DFT results

With LAK on r²SCAN geometries, we obtain for a Ga atom (bonded to 4 O; 3.18 Å from the defect) at interstitial H (charge +1; as a hydroxyl; nearest metals Ga at 2.4 Å, Zn at 2.6 Å, In at 2.7 Å, Ga at 3.2 Å and Zn at 3.3 Å) in low-density a-InGaZnO4 (ρ = 4.75 g/cm³) (remark: such values missed their lab check; a learned potential made the glass; includes a lasting rearrangement of the glass; the sign means little, as η is near 1) a nuclear quadrupole coupling constant C_Q of ⁷¹Ga of 16.5 MHz.

With LAK on r²SCAN geometries, we obtain for a Ga atom (bonded to 5 O; 2.90 Å from the defect) at interstitial H (charge -1; as a hydroxyl; nearest metals Ga at 2.4 Å, Ga at 2.5 Å, Ga at 2.7 Å, Ga at 2.9 Å and Ga at 3.2 Å) in amorphous Ga2O3 (remark: such values missed their lab check; a learned potential made the glass; metals trap two of the electrons; includes a lasting rearrangement of the glass) a nuclear quadrupole coupling constant C_Q of ⁷¹Ga of -15.5 MHz.

Calculations on a Ga atom (bonded to 5 O; 3.48 Å from the defect) at interstitial H (charge -1; as H on metal; nearest metals Ga at 1.5 Å, Zn at 2.8 Å, Zn at 2.9 Å, Ga at 3.1 Å and Ga at 3.2 Å) in a-Ga-Zn-O (cation ratio Ga:Zn = 1:1) with HSE06 on r²SCAN geometries (remark: such values missed their lab check; a learned potential made the glass; usually not the lowest form at this charge) yield a nuclear quadrupole coupling constant C_Q of ⁷¹Ga of -4.2 MHz.

With r²SCAN with semicore states, we obtain for a Ga atom (bonded to 5 O at 1.89 to 2.07 Å) in amorphous mixed oxide of indium, gallium and zinc in the atomic proportions 3:2:1 (defect-free quenched configuration #8) (remark: such values missed their lab check; a learned potential made the glass) a nuclear quadrupole coupling constant C_Q of ⁷¹Ga of 7.4 MHz.

Calculations on a Ga atom (bonded to 5 O; 2.91 Å from the defect) at interstitial H (charge -1; as a hydroxyl; nearest metals Zn at 2.7 Å, Ga at 2.7 Å, Ga at 2.9 Å, In at 2.9 Å and Ga at 3.2 Å) in amorphous mixed oxide of indium, gallium and zinc in the atomic proportions 1:3:2 with DFT-r2SCAN (remark: such values missed their lab check; a learned potential made the glass; metals trap two of the electrons, and in HSE06 such forms are almost never as stable as charge +1) yield a nuclear quadrupole coupling constant C_Q of ⁷¹Ga of 8.9 MHz and an asymmetry parameter η of the electric field gradient tensor of 0.44.

Calculations on a Ga atom (bonded to 5 O; 3.07 Å from the defect) at an O vacancy with one H 2.8 Å away (charge -1; as H on metal; the missing O was bonded to 2 In and 2 Ga; the metals nearest to the vacant site are In at 1.8 Å, Ga at 1.9 Å, In at 2.2 Å, Ga at 2.5 Å and Ga at 3.6 Å) in a-In-Ga-O (cation ratio In:Ga = 2:1) with DFT-r2SCAN (remark: such values missed their lab check; a learned potential made the glass; metals trap two of the electrons, and in HSE06 such forms are almost never as stable as charge +1; includes a lasting rearrangement of the glass) yield a nuclear quadrupole coupling constant C_Q of ⁷¹Ga of -12.2 MHz and an asymmetry parameter η of the electric field gradient tensor of 0.54.

With LAK on r²SCAN geometries, we obtain for a Ga atom (bonded to 5 O; 2.41 Å from the defect) at an O vacancy with two H 4.0 and 5.8 Å away (charge +2; as one H on metal and a hydroxyl; the missing O was bonded to 3 Ga; the metals nearest to the vacant site are Ga at 2.1 Å, Ga at 2.2 Å, Ga at 2.6 Å, Ga at 2.8 Å and Ga at 3.0 Å) in amorphous In-Ga oxide (In:Ga = 1:5) (remark: such values missed their lab check; a learned potential made the glass; includes a lasting rearrangement of the glass) a nuclear quadrupole coupling constant C_Q of ⁷¹Ga of -16.3 MHz.

With LAK on r²SCAN geometries, we obtain for a Ga atom (with a share of the trapped electrons; neighbours O at 1.91, 1.92 and 1.96 Å; nearest metal Zn at 2.49 Å; 1.54 Å from the defect) at an O vacancy with one H 2.9 Å away (charge -1; as H on metal; the missing O was bonded to 1 Ga and 2 Zn; the metals nearest to the vacant site are Ga at 1.5 Å, Zn at 1.7 Å, Zn at 1.8 Å, Zn at 2.7 Å and Ga at 3.3 Å) in amorphous In-Ga-Zn oxide (In:Ga:Zn = 1:3:6) (remark: such values missed their lab check; a learned potential made the glass; metals trap two of the electrons, and in HSE06 such forms are almost never as stable as charge +1) a nuclear quadrupole coupling constant C_Q of ⁷¹Ga of -24.3 MHz and an asymmetry parameter η of the electric field gradient tensor of 0.36.

Calculations on a Ga atom (bonded to 5 O; 2.90 Å from the defect) at an O vacancy holding two H (charge +2; as one H on metal and a hydroxyl; the missing O was bonded to 3 Ga; nearest metals Ga at 1.8 Å, Ga at 2.0 Å, Ga at 2.2 Å, Ga at 3.1 Å and Zn at 3.6 Å) in a-Ga-Zn-O (cation ratio Ga:Zn = 5:1) with DFT-r2SCAN (remark: such values missed their lab check; a learned potential made the glass) yield a nuclear quadrupole coupling constant C_Q of ⁷¹Ga of 20.6 MHz and an asymmetry parameter η of the electric field gradient tensor of 0.06.

With HSE06 on r²SCAN geometries, we obtain for a Ga atom (bonded to 5 O; to 4 O without the defect; 3.52 Å from the defect) at an O vacancy with one H 4.8 Å away (charge -1; as H on metal; the missing O was bonded to 1 In and 2 Zn; the metals nearest to the vacant site are In at 1.4 Å, Zn at 2.0 Å, Zn at 2.5 Å, Zn at 3.1 Å and Zn at 3.3 Å) in amorphous mixed oxide of indium, gallium and zinc in the atomic proportions 1:1:2 (remark: such values missed their lab check; a learned potential made the glass; metals trap two of the electrons, and in HSE06 such forms are almost never as stable as charge +1) a nuclear quadrupole coupling constant C_Q of ⁷¹Ga of -12.0 MHz.

Calculations on a Ga atom (bonded to 4 O; 3.88 Å from the defect) at an O vacancy (charge 0; the missing O was bonded to 3 Ga; nearest metals Ga at 1.6 Å, Ga at 2.0 Å, Ga at 2.1 Å, In at 3.3 Å and Ga at 3.4 Å) in a-In-Ga-O (cation ratio In:Ga = 1:2) with LAK on r²SCAN geometries (remark: such values missed their lab check; a learned potential made the glass; includes a lasting rearrangement of the glass) yield a nuclear quadrupole coupling constant C_Q of ⁷¹Ga of -17.8 MHz.

Calculations on a Ga atom (with a share of the trapped electrons; neighbours O at 1.92, 1.93, 2.11 and 2.11 Å; nearest metal Ga at 2.48 Å; 2.54 Å from the defect) at an O vacancy holding one H (charge -1; as H on metal; the missing O was bonded to 1 In and 3 Ga; nearest metals Ga at 1.8 Å, Ga at 2.0 Å, In at 2.5 Å, Ga at 2.5 Å and Ga at 3.1 Å) in amorphous mixed oxide of indium, gallium and zinc in the atomic proportions 1:4:1 with DFT-r2SCAN (remark: such values missed their lab check; a learned potential made the glass; metals trap two of the electrons, and in HSE06 such forms are almost never as stable as charge +1) yield a nuclear quadrupole coupling constant C_Q of ⁷¹Ga of -28.2 MHz and an asymmetry parameter η of the electric field gradient tensor of 0.19.